Calculated properties

According to DFT-HSE06, Ga5Sb3Se3 [Pmm2] has a bulk modulus of 37 GPa.

According to DFT-r2SCAN, Cd6HgTe7 [R3m] has an a of 4.640 angstrom and a length of lattice vector c of 79.49 angstrom.

At the DFT-PBEsol level, Sb replacing Sn in AgCu4Sn [F-43m] (1 out of 4) shows a substitution energy of 0.23 eV.

According to PBEsol+SOC, ordered Cs0.5Li0.5I [P4/nmm] has a calculated electronic band gap of 3.47 eV.

At the r2SCAN+D3(BJ) level, a neutral S interstitial in BSF [Amm2] (24-atom cell, from the pure elements) shows an E_f of 0.97 eV.

According to DFT-PBEsol, Ge replacing Ga (site 5 of 5) in AlAsGa5Sb5 [Pm] (1 out of 20) (remark: doubtful) has a substitution energy of 0.77 eV.

According to SOGGA, a (100)-oriented Sc5SnTe5 surface [C2/m] (18.4 Å thick) (remark: doubtful: it includes the strain energy of another functional's geometry) has a specific surface energy of 1.13 J/m2.

According to DFT-HSE06, Ag2Ga2PoSe3 [C2] has an a of 12.84 angstrom, a b-axis length of 6.075 angstrom and a length of lattice vector c of 6.278 angstrom.

According to BEEF-vdW, a neutral Ga-on-Al antisite (site 1 of 3) in Sr2ZnGa3Al4 [P-4m2] (40-atom cell) has an electronic DOS in a window of about ±0.4 eV centered on the Fermi energy of 0.257 states/eV per atom.

At the DFT-r2SCAN level, Ta3W [R-3m] shows an electronic DOS in a window of about ±0.2 eV centered on the Fermi energy of 0.996 states/eV per atom and an average Fermi velocity of 5.932 10⁵ m/s.

According to OFR2, C replacing N (site 2 of 4) in Al2Ga3InN6 [Pmm2] (1 out of 12) (remark: doubtful: the moment doesn't fit the electron count, so bands are partly filled on this k-mesh) has a total spin magnetic moment of the cell of 0.620 μB and a largest single-site spin moment (m_max) of 0.133 μB.

At the DFT-r2SCAN level, a neutral Th monovacancy (next to 1 N and 3 O) in AsNOTh2 [P3m1] (cell size N_atoms = 30) shows a calculated largest gap near E_F of 0.940 eV and a calculated energy gap between occupied and unoccupied states of 0.940 eV.

At the optB88-vdW level, the (100) surface of FeCu8 [I4/mmm] (7.6 Å film) (remark: not the ground state) shows a work function φ of 4.43 eV.

At the BEEF-vdW level, Au8Bi3In4Sb [Fmm2] shows an electronic DOS in a window of about ±0.4 eV centered on the Fermi energy of 0.426 states/eV per atom and an alloy formation enthalpy from the Pmma parent compounds InAu2Bi and InAu2Sb of -1.549 meV per atom.

According to DFT-r2SCAN, ordered Sr0.5Ca0.5Ag [Pmma] has an electronic DOS in a window of about ±0.4 eV centered on the Fermi energy of 0.543 states/eV per atom.

According to DFT-r2SCAN, In substituting for Mg in Rb3MgH5 [I4/mcm] (1 in 4) has a substitution energy of 2.46 eV.

According to BLYP, a neutral H interstitial in CdZn5S6 [R3] (24-atom cell, from the pure elements) (remark: doubtful: it includes the strain energy of another functional's geometry) has an E_f of 2.56 eV.

According to DFT (LDA), Ag3Cu3Pt2 [C2/m] (remark: doubtful: it includes the strain energy of another functional's geometry) has an alloy formation enthalpy from the R-3m parent compounds Pt5Cu3 and Ag5Cu3 of 18.57 meV per atom.

According to DFT-HSE06, the (110) surface of SrY4Se5 [C2/m] (7.7 Å film) has an electronic DOS in a window of about ±0.2 eV centered on the Fermi energy of 0.438 states/eV per atom.

According to DFT-PBEsol, Rh3SbZn2 [P-3m1] has an electronic DOS in a window of about ±0.2 eV centered on the Fermi energy of 0.552 states/eV per atom.

According to DFT-r2SCAN, the (001) surface of Cr2Hf2C3 [C2/m] (4.8 Å film) has a net spin moment of 0.95 μ_B/atom.

When Mn2GeSe4 (orthorhombic) is measured, the density is 5.062 g/cm³ (X-ray density from lattice parameters). At the DFT-r2SCAN level, Mn2GeSe4 [I-42m] (remark: not the ground state) shows an a of 6.011 angstrom, a length of lattice vector c of 10.43 angstrom, a calculated density of 4.394 g/cm³, a mean nearest-neighbor separation of 2.422 angstrom and a shortest interatomic distance of 2.371 angstrom.

According to DFT-HSE06, Pb replacing Mg (site 2 of 3) in CaMg5Pt6 [Cmmm] (1 out of 15) (remark: doubtful: it includes the strain energy of another functional's geometry) has a substitution energy of 1.43 eV.

At the r2SCAN+rVV10 level, a (110)-oriented Ag2CdS2Se2Si surface [Fmm2] (14.1 Å thick) shows an E_vac − E_VBM of 6.09 eV.

At the DFT-r2SCAN level, a (001)-oriented α-Br2Ga surface (10.0 Å thick) shows a mean nearest-neighbor separation of 2.449 angstrom, a slab thickness d between the centres of the outermost atoms of 9.065 angstrom and a shortest interatomic distance of 2.336 angstrom.

According to DFT-r2SCAN, a neutral Ga interstitial in SrLaGa2 [P-1] (32-atom cell) has an electronic DOS in a window of about ±0.4 eV centered on the Fermi energy of 0.612 states/eV per atom.

According to SG4, a (001)-oriented Mo8TaTi3 surface [Immm] (14.3 Å thick) has a specific surface energy of 4.02 J/m2.

According to HISS, the (110) surface of Ca2AgN [Cmcm] (10.4 Å film) (remark: doubtful: it includes the strain energy of another functional's geometry) has a specific surface energy of 1.18 J/m2.

At the optB88-vdW level, Sb replacing Sn (site 1 of 4) in GeSi3Sn2 [P3m1] (1 out of 12) shows an electronic DOS in a window of about ±0.4 eV centered on the Fermi energy of 0.217 states/eV per atom.

According to DFT-r2SCAN, a neutral P monovacancy (site 2 of 2) in P6Sc5Zr [C2/m] (36-atom supercell, referenced to the pure elements) has an E_f of 3.47 eV.

At the DFT-r2SCAN level, a (110)-oriented Pd5Pt4Zn4 surface [I4/m] (6.8 Å thick) shows a specific surface energy of 1.79 J/m2.

At the DFT-r2SCAN level, Rh replacing Co in AuCoS2 [P63/mmc] (1 out of 8) shows a calculated largest gap near E_F of 0.594 eV and a calculated energy gap between occupied and unoccupied states of 0.594 eV.